Simulation summary

Mg5PbNb2Ir8 (P4/mmm), far pair
functional: PET-OMAD-S (machine-learned potential)
pair interaction energy (negative = attractive): 0.261 eV

Cu7IrAl8O16 (P2/m, No. 10), distant dopant pair
functional: HSE06 hybrid DFT
remark: doubtful: it includes the strain energy of another functional's geometry
pair interaction energy (negative = attractive): -0.636 eV

Zr2Sc16As6P9S3 (P1), far pair
functional: GGA-PBEsol
remark: doubtful: the reference from which the result counts may be unsound
pair interaction energy (negative = attractive): -0.095 eV

TaMo3Se7Cl (Amm2, No. 38), near configuration
functional: optB88-vdW
remark: doubtful: it includes the strain energy of another functional's geometry
pair interaction energy (negative = attractive): 0.272 eV

MgAl11N8As4 (Cm, No. 8), near configuration
functional: PBEsol+D3(BJ)
remark: doubtful: it includes the strain energy of another functional's geometry
pair interaction energy (negative = attractive): 0.566 eV

ZnIn6P5As2 (C2), close pair
functional: r2SCAN+SOC
remark: doubtful: it includes the strain energy of another functional's geometry
pair interaction energy (negative = attractive): 0.121 eV

Mg4Al7Ge (C2, No. 5), distant dopant pair
functional: HSE06 hybrid DFT
remark: doubtful: it includes the strain energy of another functional's geometry
pair interaction energy (negative = attractive): -0.100 eV

Mg9Zr3Zn2Cu22 (Cm), close pair
functional: SG4
remark: doubtful: it includes the strain energy of another functional's geometry
pair interaction energy (negative = attractive): 0.101 eV